Calculated properties

With rev-vdW-DF2, we obtain for sulfur interstitial in the subsurface region of Nb(110) (1.6 S atoms/nm², most stable site up to 2.15 Å deep) (remark: this method missed its lab check on pure metals; a host atom moved far off its site) an absorption energy (S taken from gaseous H2S minus H2, negative if exothermic) of -0.83 eV and an energy relative to S on the surface of 2.53 eV.

Calculations on subsurface interstitial O under the W(100) surface (1.2 O atoms/nm², most stable site 2.15 to 4.3 Å deep) with rev-vdW-DF2 (remark: this method missed its lab check on pure metals) yield an absorption energy (O taken from gaseous H2O minus H2, negative if exothermic) of 2.66 eV and an energy relative to O on the surface of 4.47 eV.

With rev-vdW-DF2, we obtain for interstitial Cl in the subsurface of Co/Si-terminated CoSi(100) (1.3 Cl atoms/nm², most stable site 2.15 to 4.3 Å deep) (remark: this method missed its lab check on pure metals; the clean slab may be magnetic; metastable, as a structure with a displaced host atom lies over 1 eV lower) an absorption energy (Cl taken from gaseous HCl minus ½ H2, negative if exothermic) of 8.25 eV.

With r2SCAN+rVV10 on rescaled rev-vdW-DF2 geometries, we obtain for hydrogen interstitial in the subsurface region of Al(111) (2.0 H atoms/nm², most stable site 2.15 to 4.3 Å deep) an absorption energy (H taken from gaseous ½ H2, negative if exothermic) of 0.64 eV.